{"formula": "CdSnZn", "sg": "P6_3mc, #186", "xc": "GGA-PBEsol", "density [g/cm³]": 7.432, "mean distance to the nearest neighbour [Å]": 2.770, "lattice constant a [Å]": 4.436, "lattice constant c [Å]": 7.776, "mean distance from the Cd site to its 14 nearest neighbours [Å]": 3.343}